First-principles data

Compound & Space group & Theory & Formation energy [eV per atom] \\
\hline
Cu1 O6 Se1 Sr2 & I4/m, no. 87 & PBEsol & -1.7 \\
Sr4ZnCdSi4O2S12 & P-4 & MACE-MPA-0 (machine-learned potential) & -1.5 \\
C12H24N2Te2 & P-1 & rVV10 & -0.1 \\
ordered LiTa$_{0.5}$Nb$_{0.5}$O$_{3}$ & Imm2, no. 44 & r²SCAN & -2.8 \\